## adsorbed HBr on Ge(110):H with every surface Ge site bearing one H, molecular adsorbate, areal density 0.74 nm⁻²
r2SCAN+rVV10 results
remark: not checked against measurements
adsorption energy, defined as E(adsorbate/surface) − E(surface) − E(free adsorbate): -0.16 eV

## amorphous InGaZnO4 with 6.9 OH/nm², band of the Zn-O stretch of O bonded to Ga, In and Zn (mixed with the In-O stretch of O bonded to Ga, In and Zn; skeletal bend at Ga bonded to five O; one mode per cell) at the reacting site after the step O-H* + ZnEt2 → O-ZnEt* + C2H6, A_cell = 1.2 nm²
rev-vdW-DF2 results
remark: such values missed their lab check in r2SCAN+rVV10; one small patch, and a learned potential made the glass; the product may have lower forms
harmonic frequency: 674 cm^-1

## amorphous gallium-zinc oxide (5:1 Ga:Zn), 60 Ga atoms, defect-free, melt-quenched sample 8
r2SCAN results
remark: such values missed their lab check; a learned potential made the glass
⁷¹Ga C_Q magnitude averaged over all sites: 15.3 MHz
mean absolute ⁷¹Ga quadrupolar coupling constant C_Q over the 33 sites coordinated by 4 O atoms: 15.2 MHz
mean absolute ⁷¹Ga quadrupolar coupling constant C_Q over the 25 sites coordinated by 5 O atoms: 15.2 MHz

## a free-standing (111) film of 6 cation layers cut from monoclinic (P21/c) HfO2, bare, doped with 2 N for O and 1 O vacancy per 49 Å² cell, dopants in the second cation layer
r2SCAN+rVV10 results
remark: this method missed its lab check; includes a lasting rearrangement of the host; includes a move of the O vacancy to the surface
segregation energy relative to the middle of the film (negative if favorable): -0.389 eV per N